First-principles data

breithauptite (NiSb) [P6<sub>3</sub>/mmc] by revTPSS → ρ 8.77 g/cm^3, density of states at the Fermi energy 0.53 per eV per atom; vs lab value: density 8.639 g/cm³ (breithauptite, niccolite type, 298 K, X-ray diffraction)
Gd<sub>3</sub>ScO<sub>6</sub> [Cmc2<sub>1</sub>] by r2SCAN+rVV10 → ρ 7.31 g/cm^3, energy relative to competing phases 56 meV/atom, cohesive energy of the solid 7.18 eV/atom
Zr<sub>3</sub>CuC [Cmcm] by r²SCAN → ρ 6.75 g/cm^3, energy relative to competing phases -9 meV/atom, cohesive energy of the solid 6.24 eV/atom, density of states at the Fermi energy 0.49 per eV per atom
SiAsS [P-1] by r2SCAN+D4 → ρ 3.20 g/cm^3, energy relative to competing phases 67 meV/atom
Sc<sub>3</sub>Te<sub>2</sub>Se<sub>2</sub> [C2/m] by r2SCAN+rVV10 → ρ 5.19 g/cm^3, energy relative to competing phases 15 meV/atom, cohesive energy of the solid 5.00 eV/atom, density of states at the Fermi energy 0.32 per eV per atom
Ba<sub>3</sub>SiO<sub>5</sub> [I4/mcm] by r²SCAN → ρ 5.75 g/cm^3, energy relative to competing phases -5 meV/atom, cohesive energy of the solid 5.92 eV/atom
Th<sub>3</sub>Al<sub>4</sub> [Immm] by r²SCAN → ρ 7.44 g/cm^3, energy relative to competing phases 15 meV/atom, cohesive energy of the solid 5.01 eV/atom, density of states at the Fermi energy 0.49 per eV per atom
MgPd<sub>2</sub>Si [Cmcm] by r²SCAN → ρ 7.21 g/cm^3, energy relative to competing phases -4 meV/atom, cohesive energy of the solid 4.33 eV/atom, density of states at the Fermi energy 0.28 per eV per atom
2H-SiC [P6<sub>3</sub>mc] by r²SCAN → ρ 3.22 g/cm^3, energy relative to competing phases -290 meV/atom, cohesive energy of the solid 6.43 eV/atom; vs lab value: density 3.2 g/cm³ (2H wurtzite, single crystal, X-ray density, X-ray diffraction); SiC (phase not stated): cohesive energy 1227.7 kJ/mol
ZnSiN<sub>2</sub> [Pmc2<sub>1</sub>] by r²SCAN → ρ 4.92 g/cm^3, cohesive energy of the solid 4.84 eV/atom
Li<sub>4</sub>SrCa<sub>2</sub>Si<sub>2</sub>N<sub>6</sub> [C2/m] by r²SCAN → ρ 3.26 g/cm^3, energy relative to competing phases -6 meV/atom, cohesive energy of the solid 4.49 eV/atom
alpha-NaMnO<sub>2</sub> [C2/m] by r2SCAN+U → ρ 4.23 g/cm^3, energy relative to competing phases -62 meV/atom; vs lab value: NaMnO2 (β, Pmmn): density 4.2 g/cm³
YIr<sub>2</sub>B<sub>2</sub>C [I4/mmm] by r²SCAN → ρ 11.23 g/cm^3, energy relative to competing phases 63 meV/atom, cohesive energy of the solid 7.02 eV/atom, density of states at the Fermi energy 0.31 per eV per atom
Ni<sub>2</sub>FeO<sub>4</sub> [Fd-3m] by r²SCAN → ρ 5.73 g/cm^3, energy relative to competing phases -10 meV/atom, cohesive energy of the solid 4.98 eV/atom, density of states at the Fermi energy 0.37 per eV per atom
LiZn3Ga [Cmcm] by r²SCAN → ρ 6.02 g/cm^3, energy relative to competing phases 51 meV/atom, cohesive energy of the solid 1.89 eV/atom, density of states at the Fermi energy 0.18 per eV per atom
Sc<sub>2</sub>ZnN [Cmcm] by r²SCAN → ρ 4.67 g/cm^3, energy relative to competing phases 56 meV/atom, cohesive energy of the solid 4.82 eV/atom, density of states at the Fermi energy 0.44 per eV per atom
In<sub>5</sub>P<sub>3</sub>Te<sub>3</sub> [Pmm2] by r²SCAN → ρ 5.21 g/cm^3, energy relative to competing phases 20 meV/atom, cohesive energy of the solid 3.03 eV/atom, density of states at the Fermi energy 0.01 per eV per atom
EuB2S4 [P21/c] by r²SCAN → ρ 3.86 g/cm^3, energy relative to competing phases -7 meV/atom, cohesive energy of the solid 4.84 eV/atom
orthorhombic CeFe2Ga8 [Pbam] by r²SCAN → ρ 7.46 g/cm^3, energy relative to competing phases -1 meV/atom, cohesive energy of the solid 3.57 eV/atom, density of states at the Fermi energy 0.36 per eV per atom
YPdSn [Pnma] by r²SCAN → ρ 7.88 g/cm^3, energy relative to competing phases -53 meV/atom, cohesive energy of the solid 4.82 eV/atom, density of states at the Fermi energy 0.43 per eV per atom
CaHgSn [P6<sub>3</sub>mc] by r2SCAN+rVV10 → ρ 7.70 g/cm^3, energy relative to competing phases -49 meV/atom, cohesive energy of the solid 2.75 eV/atom, density of states at the Fermi energy 0.11 per eV per atom
orthorhombic SrPbO<sub>3</sub> by r²SCAN → ρ 7.71 g/cm^3, energy relative to competing phases -23 meV/atom, cohesive energy of the solid 4.56 eV/atom; vs lab value: density 7.79 g/cm³ (orthorhombic distorted perovskite)
Sc<sub>2</sub>OSe<sub>2</sub> [P2<sub>1</sub>/c] by r²SCAN → ρ 4.59 g/cm^3, energy relative to competing phases 78 meV/atom, cohesive energy of the solid 5.71 eV/atom
Nb<sub>2</sub>CuSi<sub>2</sub> [C2/m] by r2SCAN+rVV10 → ρ 7.04 g/cm^3, energy relative to competing phases 56 meV/atom, cohesive energy of the solid 6.00 eV/atom, density of states at the Fermi energy 0.43 per eV per atom